crystal; case; functional; remark; result
anatase-phase TiO2 in which 2 In and 1 Mo replace Ti atoms in a cell of 8 formula units; lowest-energy configuration found, zero stress, space group P1, axes of the ideal anatase cell with a ≤ b; LDA; "the same calculation in r2SCAN+rVV10 missed its lab check; the cell is polar, so this may be a frozen ferroelectric's response"; soft-mode share of the c-axis lattice permittivity 0.15
electron-impact ion-pair formation from gas-phase SiF3(OAc) yielding SiF3⁻ and rearranged OAc⁺; -; CCSD(T)//ωB97X-D3(BJ); not checked against measurements; thermochemical threshold at 0 K 10.76 eV
freestanding ZrO2 membrane with (-111) faces and 6 cation layers, derived from the monoclinic P21/c polymorph; each face with 2 H2O taken up, 1 Sr-for-Zr substitution plus 1 O vacancy per 44 Å² cell, dopants at the surface; PBEsol on r2SCAN+rVV10 geometries; "not checked against measurements; includes a lasting rearrangement of the host; sensitive to the arrangement of H"; ΔE_vac(doped) − ΔE_vac(undoped) with ΔE_vac taken as dopant-side face minus far face -0.84 eV
amorphous ternary oxide containing indium and zinc in a mole ratio of 2 to 1; "O atom (bonded to 4 In; 2.71 Å from the defect) at an O vacancy (charge +2; the missing O was bonded to 3 In; nearest metals In at 2.4 Å, In at 2.5 Å, Zn at 2.8 Å, In at 3.2 Å and In at 3.4 Å)"; LAK on r2SCAN geometries; "such values missed their lab check; a learned potential made the glass"; ¹⁷O quadrupolar coupling constant C_Q 1.83 MHz
α-cristobalite SiO2(101) with 4.9 single silanols per nm²; "band of the bend of OH bonded to Si (mixed with the Si-O stretch of OH bonded to Si; motion of the slab's own bonds; 3 modes per cell) at the reacting site before the step O-H* + Si(nPr)(OMe)3 → O-Si(OMe)3* + C3H8, 1.6 nm² cell"; PBEsol; "not checked against measurements; rough, from few k-points"; IR intensity per cell summed over both in-plane directions 320 km/mol
amorphous mixed oxide of indium, gallium and zinc in the atomic proportions 3:1:2; "O atom (bonded to 1 In and 2 Ga; 2.30 Å from the defect) at interstitial H (charge -1; as a hydroxyl; nearest metals Zn at 2.4 Å, Zn at 2.5 Å, Ga at 2.9 Å, Ga at 3.2 Å and In at 3.3 Å)"; HSE06 on r2SCAN geometries; "such values missed their lab check; a learned potential made the glass; it may ionize in a larger cell; metals trap two of the electrons, and in HSE06 such forms are almost never as stable as charge +1; includes a lasting rearrangement of the glass"; ¹⁷O quadrupolar coupling constant C_Q 4.69 MHz
nickel substituting for copper at the coincidence interface between Al-terminated θ-CuAl2(001) and Ta-terminated WC-type TaN(0001); Γ = 1/1.08 atoms/nm², 3:15 interface supercell, twisted by 15°, TaN lattice strained 0.1% and -3.7%; r2SCAN; "this method missed its lab check; an idealized interface, with no sites tried inside the TaN; the host has moments that may be an artifact; the conductor would break within itself first; the fracture surfaces are metastable"; "solute-induced change in the work of separation per solute atom in the Rice-Wang model, solute on the CuAl2 side after fracture (negative = embrittling) 0.14 eV; change in work of separation per unit area, solute on the CuAl2 fracture surface 0.02 J m⁻²"
oxidation of the Ge–Si bond in the SiGe cluster model GeH(OH)2-SiH3 by HO2⁻ in water; 3 additional explicit water molecules, 1 M etchant, stepwise oxidation; ωB97M-V/C-PCM//B3LYP-D4; "this method missed its lab check; ωB97M-V's barriers for Ge and SiGe are far above those from measured etch rates"; "effective activation Gibbs energy at 25 °C (maximum rise above the lowest preceding minimum, reactants and off-path minima included) 49.6 kJ mol⁻¹; log10 of the Eyring rate constant per bond (s⁻¹) at 25 °C and 1 M etchant 4.1"